At the PBEsol level, orthorhombic Cu3Sn intermetallic in Pmmn shows an energy of formation of 0.0 eV per atom. As measured, Cu3Sn (Pmmn) has a formation enthalpy of -32.8 kJ/mol (orthorhombic Cu3Ti type). According to PBEsol, rhombohedral BeCd5 intermetallic in R32 has a density of 8.358 g/cm³, a mean distance to the nearest neighbour of 2.875 Å, a lattice constant a of 5.361 Å, a lattice constant c of 13.68 Å, a mean distance from Be to its 12 nearest neighbours of 2.977 Å and a mean distance from Cd to its 12 nearest neighbours of 3.004 Å.